Ni2SbPS6 in No. 157, copper atom occupying a nickel lattice site, x_Cu = 25%; DFT (LDA); calculated gap between the highest occupied and lowest unoccupied levels: 0.000 eV
InAl3O6 in No. 8, nitrogen atom occupying an oxygen lattice site (site 4 of 6), x_N = 8.33%; mBJ; calculated gap between the highest occupied and lowest unoccupied levels: 2.275 eV